formula & symmetry & case & functional & remark & result \\
\hline
rorisite (CaFCl) & P4/nmm & under +1.2% of biaxial strain in the (001) plane & GW (G0W0 from r2SCAN) & - & theoretical largest energy gap near the Fermi level 9.145 eV; theoretical occupied-unoccupied gap 9.145 eV \\
Al$_{4}$Te$_{3}$SSe$_{2}$ & Cm & - & GGA-PBEsol & - & harmonic mean of the directional hole effective masses 0.307 m₀; maximum zone-centre phonon frequency ω$_{max}$ of the modelled cell 447.3 cm⁻¹; mixing energy relative to Al$_{2}$S$_{2}$Se and Al$_{2}$Te$_{2}$Se in the I41md structure 7.328 meV/atom \\
AgCu4Al2 & I4/mmm & (100) surface, 6.0 Å film & HSE & doubtful: the cells may differ in a second way, such as a distortion that only some of them made, so their differences needn't come from the stated change & vacuum work function 3.88 eV \\
Ti$_{3}$Cu$_{2}$Al$_{4}$ & C2/m & - & r2SCAN+rVV10 & - & E$_{f}$ -0.38 eV atom⁻¹ \\
Hf$_{2}$ZrTaS$_{8}$ & Cm & point defect As$_{S}$ (site 6 of 8), 1 of 16 replaced & OFR2 & doubtful: it includes the strain energy of another functional's geometry & substitution energy 1.81 eV \\
Fe2CoPt5Ni4 & P1 & - & r²SCAN & - & cell volume per atom 13.1 Å3/atom \\
V2RhPd2 & I4/mmm & (110) surface, 7.6 Å film & r2SCAN+SOC & doubtful: it includes the strain energy of another functional's geometry & surface energy γ 2.40 J/m² \\
PtPd$_{4}$Cu$_{4}$ & I4/mmm & (110) facet, slab thickness = 11.4 Å & r²SCAN & - & surface energy γ 1.67 J/m² \\
K$_{6}$CuSi$_{2}$O$_{8}$ & P$\bar{1}$ & point defect S$_{O}$ (site 3 of 4), 6.25% S-doped & r2SCAN+D3(BJ)-ATM & - & total magnetization of the cell 2 μB; largest atomic spin magnetic moment 0.606 μB \\
GaAl$_{4}$PSb$_{4}$ & Imm2 & (100) facet, slab thickness = 6.4 Å & WC & - & valence band maximum below the vacuum level 4.94 eV \\
CsKRb2Ca4As4 & I4mm & - & r2SCAN+rVV10 & - & median energy of optical transitions 4.213 eV \\
Hf$_{3}$TaSe$_{4}$Te$_{4}$ & Cm & - & rev-vdW-DF2 & - & cell volume per atom 26.7 Å3/atom \\
CaSc4Ga5 & P4/mmm & (110) surface, 9.5 Å film & PET-OMat-S (machine-learned potential) & - & surface energy γ 0.94 J/m² \\
Ta2Nb2CN & P3m1 & (11-20) surface, 7.8 Å film & HSE & - & theoretical band gap 0.00 eV \\
In$_{2}$S$_{2}$Se & C2/c & (001) facet, slab thickness = 14.9 Å & r²SCAN & - & surface energy γ 0.16 J/m² \\
PtSeTe & P2$_{1}$/m & (010) facet, slab thickness = 9.8 Å & r²SCAN & doubtful: it includes the strain energy of another functional's geometry & surface energy γ 0.87 J/m² \\